We ran r2SCAN with HSE06 band edges + a hydrogenic model with r2SCAN's band mass on an Al interstitial defect in rutile SnO₂ [P4₂/mnm, tetragonal] (under the most favourable growth conditions for the dopant, Δμ_Al = -4.06 eV relative to the elemental phase) (remark: a lower state may be missing; not checked against measurements) and found that its formation energy with Fermi level at valence band top (charge +2) is -2.73 eV, its formation energy with Fermi level at valence band top (charge +1) is 0.03 eV and its formation energy with Fermi level at valence band top (charge 0) is 2.85 eV.
We ran r2SCAN with HSE06 band edges on substitutional Ta on the Zn site in zinc selenide ZnSe (under the most favourable growth conditions for the dopant, Δμ_Ta = -0.16 eV and Δμ_Zn = -0.38 eV relative to the elemental phases) (remark: an unsure finite-size correction; not checked against measurements) and found that its formation energy with Fermi level at valence band top (charge +3) is -0.56 eV.
When substitutional Gd on the Ge site in cristobalite-like GeSe₂ [I-42d, tetragonal] (Δμ_Gd = 0 eV, Δμ_Ge = 0 eV, relative to the elemental phases) is calculated with r2SCAN+rVV10 with HSE06 band edges + a polaron self-interaction correction (remark: not converged with the cell's size; the guest's 4f shell is frozen; not checked against measurements), the formation energy with Fermi level at valence band top (charge 0) is -2.18 eV.
We ran r2SCAN with HSE06 band edges on a Fe interstitial defect in gallium aluminum nitride GaAl₇N₈ [Cm, monoclinic] (ordered alloy, under the most favorable growth conditions for the defect, Δμ_Fe = -0.09 eV relative to the elemental phase) (remark: a lower state may be missing; an unsure finite-size correction; not checked against measurements) and found that its formation energy with Fermi level at valence band top (charge +3) is 0.43 eV and its formation energy with Fermi level at valence band top (charge -3) is 22.97 eV.
When a C interstitial defect in monoclinic HfO₂ (under the most favourable growth conditions for the dopant, Δμ_C = 0 eV relative to the elemental phase) is calculated with r2SCAN with HSE06 band edges (remark: a lower state may be missing; an unsure finite-size correction; not checked against measurements), the formation energy with Fermi level at valence band top (charge +4) is -4.91 eV.
We ran HSE06 on interstitial Ar in rutile TiO2 [P42/mnm] (with the pure elements as reservoirs) (remark: a lower state may be missing; not checked against measurements) and found that its formation energy with Fermi level at valence band top (charge 0) is 6.95 eV.
We ran r2SCAN with HSE06 band edges + a polaron self-interaction correction on B on Si's site in HfSiO4 [I41/amd] (in the growth that favours it most, with chemical potentials relative to the elements of -4.8 eV for B and -7.1 eV for Si) (remark: not checked against measurements) and found that its formation energy with Fermi level at valence band top (charge 0) is 1.76 eV.
We ran r2SCAN with HSE06 band edges + a hydrogenic model with r2SCAN's band mass on substitutional Al on the Cd site in cubic CdS [F-43m, cubic] (under the most favourable growth conditions for the dopant, Δμ_Al = -0.84 eV and Δμ_Cd = 0 eV relative to the elemental phases) (remark: not checked against measurements) and found that its formation energy with Fermi level at valence band top (charge 0) is 0.30 eV.
We ran r2SCAN with HSE06 band edges on substitutional Y on the Si site in beta-Si₃N₄ (under the most favourable growth conditions for the dopant, Δμ_Y = -3.21 eV and Δμ_Si = -1.6 eV relative to the elemental phases) (remark: not converged with the cell's size; not checked against measurements) and found that its formation energy with Fermi level at valence band top (charge 0) is 5.10 eV, its formation energy with Fermi level at valence band top (charge -1) is 6.21 eV and its formation energy with Fermi level in mid gap is 3.33 eV.
We ran r2SCAN with HSE06 band edges on substitutional In on the Te site in α-TeO₂ [P4₁2₁2, tetragonal] (under the most favourable growth conditions for the dopant, Δμ_In = -3.34 eV and Δμ_Te = -0.97 eV relative to the elemental phases) (remark: the defect may not keep this charge in a larger cell; not checked against measurements) and found that its formation energy with Fermi level at valence band top (charge -4) is 14.27 eV.
We ran r2SCAN with HSE06 band edges on Zn on Ge's site in GeSi3 [P-4m2] (an ordered alloy, in the growth that favours it most, with chemical potentials relative to the elements of 0 eV for Zn and 0 eV for Ge) (remark: not checked against measurements) and found that its formation energy with Fermi level at valence band top (charge 0) is 2.30 eV, its formation energy with Fermi level at valence band top (charge -1) is 2.42 eV, its formation energy with Fermi level at valence band top (charge -2) is 2.88 eV and its formation energy with Fermi level in mid gap is 1.96 eV.
We ran r2SCAN+rVV10 with HSE06 band edges on a N interstitial defect in rhombohedral MoS₂ (under the most favourable growth conditions for the dopant, Δμ_N = -1.03 eV relative to the elemental phase) (remark: a lower state may be missing; not checked against measurements) and found that its formation energy with Fermi level at valence band top (charge +1) is 3.71 eV, its formation energy with Fermi level at valence band top (charge 0) is 3.73 eV, its formation energy with Fermi level at valence band top (charge -1) is 4.36 eV and its formation energy with Fermi level in mid gap is 3.65 eV.
When substitutional W on the La site in hexagonal La₂O₃ [P-3m1, trigonal] (Δμi = 0 for all elements, relative to the elemental phases) is calculated with HSE06 (remark: a hybrid suits this metal reservoir poorly; not checked against measurements), the formation energy with Fermi level at valence band top (charge -2) is 15.71 eV and the formation energy with Fermi level at valence band top (charge -3) is 20.34 eV.
When substitutional Cd on the W site in tungstenite (WS₂) [P6₃/mmc, hexagonal] (under the most favourable growth conditions for the dopant, Δμ_Cd = -1.57 eV and Δμ_W = -2.74 eV relative to the elemental phases) is calculated with r2SCAN+rVV10 with HSE06 band edges (remark: not checked against measurements), the formation energy with Fermi level at valence band top (charge 0) is 4.56 eV, the formation energy with Fermi level at valence band top (charge -1) is 4.96 eV, the formation energy with Fermi level at valence band top (charge -2) is 6.05 eV, the formation energy with Fermi level at valence band top (charge -3) is 7.83 eV and the formation energy with Fermi level in mid gap is 4.17 eV.
We ran r2SCAN with HSE06 band edges on Ag on Al's site in CuAu-ordered GaAlAs2 [P-4m2] (an ordered alloy, in the growth that favours it most, with chemical potentials relative to the elements of 0 eV for Ag and -1.25 eV for Al) (remark: not checked against measurements) and found that its formation energy with Fermi level at valence band top (charge 0) is 2.07 eV, its formation energy with Fermi level at valence band top (charge -1) is 2.44 eV, its formation energy with Fermi level at valence band top (charge -2) is 3.37 eV and its formation energy with Fermi level in mid gap is 1.52 eV.
We ran r2SCAN with HSE06 band edges on a Si interstitial defect in cubic Y₂O₃ [Ia-3, cubic] (under the most favourable growth conditions for the dopant, Δμ_Si = 0 eV relative to the elemental phase) (remark: a lower state may be missing; an unsure finite-size correction; not checked against measurements) and found that its formation energy with Fermi level at valence band top (charge +4) is -10.67 eV and its formation energy with Fermi level in mid gap is 0.64 eV.
We ran r2SCAN with HSE06 band edges on a Li interstitial defect in tetragonal GeO₂ (under the most favourable growth conditions for the dopant, Δμ_Li = -2.31 eV relative to the elemental phase) (remark: a lower state may be missing; not checked against measurements) and found that its formation energy with Fermi level at valence band top (charge +1) is -1.37 eV and its formation energy with Fermi level in mid gap is 0.51 eV.
We ran r2SCAN+rVV10 with HSE06 band edges + a hydrogenic model with r2SCAN's band mass on a Na interstitial defect in wurtzite CdSe (under the most favourable growth conditions for the dopant, Δμ_Na = -1.27 eV relative to the elemental phase) (remark: a lower state may be missing; not checked against measurements) and found that its formation energy with Fermi level at valence band top (charge 0) is 0.50 eV.
When substitutional Co on the Al site in indium aluminum nitride InAl₇N₈ [Cm, monoclinic] (ordered alloy, 4b site with 4 N nearest neighbors at an average distance of 1.89 Å, Δμ_Co = -0.07 eV and Δμ_Al = -3.06 eV relative to the elemental phases) is calculated with r2SCAN with HSE06 band edges (remark: not checked against measurements), the formation energy with Fermi level at valence band top (charge +2) is 0.00 eV, the formation energy with Fermi level at valence band top (charge +1) is 0.50 eV, the formation energy with Fermi level at valence band top (charge 0) is 1.55 eV, the formation energy with Fermi level at valence band top (charge -1) is 4.03 eV, the formation energy with Fermi level at valence band top (charge -2) is 9.04 eV and the formation energy with Fermi level in mid gap is 1.55 eV.
When a Cl interstitial defect in zinc-blende BP (under the most favourable growth conditions for the dopant, Δμ_Cl = -1.2 eV relative to the elemental phase) is calculated with r2SCAN with HSE06 band edges (remark: a lower state may be missing; not converged with the cell's size; not checked against measurements), the formation energy with Fermi level at valence band top (charge -1) is 11.23 eV.
When substitutional Ga on the Li site in ferroelectric NbLiO₃ (under the most favourable growth conditions for the dopant, Δμ_Ga = -0.01 eV and Δμ_Li = -2.03 eV relative to the elemental phases) is calculated with r2SCAN with HSE06 band edges (remark: not checked against measurements), the formation energy with Fermi level at valence band top (charge +2) is -7.51 eV and the formation energy with Fermi level in mid gap is -2.48 eV.
When Re on Si's site in Si2ON2 [Cmc21] (in the growth that favours it most, with chemical potentials relative to the elements of 0 eV for Re and -1.69 eV for Si) is calculated with r2SCAN with HSE06 band edges (remark: the defect may not keep this charge in a larger cell; an unsure finite-size correction; not checked against measurements), the formation energy with Fermi level at valence band top (charge -5) is 33.71 eV.
When a Li interstitial defect in α-AlF₃ [R-3c, rhombohedral] (under the most favourable growth conditions for the dopant, Δμ_Li = -1.27 eV relative to the elemental phase) is calculated with r2SCAN with HSE06 band edges (remark: a lower state may be missing; not checked against measurements), the formation energy with Fermi level at valence band top (charge +1) is -6.43 eV and the formation energy with Fermi level in mid gap is -1.17 eV.
We ran r2SCAN with HSE06 band edges on substitutional Mo on the C site in 4H-SiC (substitutional 2b site bonded to 4 Si, mean bond length at the site 1.88 Å, chemical-potential limit that minimises the formation energy, μ_Mo − μ_Mo(elemental) = -0.31 eV, μ_C − μ_C(elemental) = -0.04 eV) (remark: not converged with the cell's size; not checked against measurements) and found that its formation energy with Fermi level at valence band top (charge +2) is 5.52 eV, its formation energy with Fermi level at valence band top (charge +1) is 6.82 eV, its formation energy with Fermi level at valence band top (charge 0) is 8.62 eV, its formation energy with Fermi level at valence band top (charge -1) is 11.64 eV, its formation energy with Fermi level at valence band top (charge -2) is 14.98 eV and its formation energy with Fermi level in mid gap is 8.38 eV.
When substitutional As on the Ge site in zinc-blende GeSi (under the most favourable growth conditions for the dopant, Δμ_As = -0.24 eV and Δμ_Ge = 0 eV relative to the elemental phases) is calculated with r2SCAN with HSE06 band edges (remark: not checked against measurements), the formation energy with Fermi level at valence band top (charge +1) is 0.03 eV and the formation energy with Fermi level in mid gap is 0.57 eV.
We ran r2SCAN+rVV10 with HSE06 band edges on a Mo interstitial defect in t-Te (under the most favourable growth conditions for the dopant, Δμ_Mo = -0.92 eV relative to the elemental phase) (remark: an unsure finite-size correction; a lower state may be missing; not checked against measurements) and found that its formation energy with Fermi level at valence band top (charge -3) is 4.88 eV, its formation energy with Fermi level at valence band top (charge -4) is 5.82 eV and its formation energy with Fermi level in mid gap is 2.75 eV.
When interstitial Cl in wurtzite AlN [P63mc] (in the growth that favours it most, with chemical potentials relative to the elements of -1.63 eV for Cl) is calculated with r2SCAN with HSE06 band edges (remark: a lower state may be missing; not converged with the cell's size; not checked against measurements), the formation energy with Fermi level at valence band top (charge +1) is 5.85 eV, the formation energy with Fermi level at valence band top (charge 0) is 9.06 eV, the formation energy with Fermi level at valence band top (charge -1) is 12.21 eV and the formation energy with Fermi level in mid gap is 8.65 eV.
When Pt on Zr's site in ZrO2 [P42/nmc] (with the pure elements as reservoirs) is calculated with HSE06 (remark: an unsure finite-size correction; a hybrid suits this metal reservoir poorly; not checked against measurements), the formation energy with Fermi level at valence band top (charge +6) is 4.19 eV.
When a Si interstitial defect in BN [F-43m, cubic] (Δμi = 0 for all elements, relative to the elemental phases) is calculated with HSE06 (remark: a lower state may be missing; not checked against measurements), the formation energy with Fermi level at valence band top (charge +4) is 5.77 eV.
We ran r2SCAN+rVV10 with HSE06 band edges on a H interstitial defect in rhombohedral Sb₂Te₃ (under the most favourable growth conditions for the dopant, Δμ_H = -0.71 eV relative to the elemental phase) (remark: an unsure finite-size correction; a lower state may be missing; not checked against measurements) and found that its formation energy with Fermi level at valence band top (charge +1) is 1.49 eV, its formation energy with Fermi level at valence band top (charge -1) is 1.76 eV and its formation energy with Fermi level in mid gap is 1.54 eV.
We ran r2SCAN with HSE06 band edges on a Ti interstitial defect in calcium fluoride CaF₂ [Fm-3m, cubic] (under the most favourable growth conditions for the dopant, Δμ_Ti = 0 eV relative to the elemental phase) (remark: a lower state may be missing; the guest may have taken a host atom's site; an unsure finite-size correction; not checked against measurements) and found that its formation energy with Fermi level at valence band top (charge +4) is -16.41 eV and its formation energy with Fermi level at valence band top (charge +3) is -13.38 eV.
We ran r2SCAN with HSE06 band edges on substitutional As on the O site in α-Ga₂O₃ [R-3c, rhombohedral] (under the most favourable growth conditions for the dopant, Δμ_As = 0 eV and Δμ_O = -2.85 eV relative to the elemental phases) (remark: not checked against measurements) and found that its formation energy with Fermi level at valence band top (charge +2) is -0.08 eV, its formation energy with Fermi level at valence band top (charge +1) is 2.29 eV, its formation energy with Fermi level at valence band top (charge 0) is 5.69 eV and its formation energy with Fermi level at valence band top (charge -1) is 9.03 eV.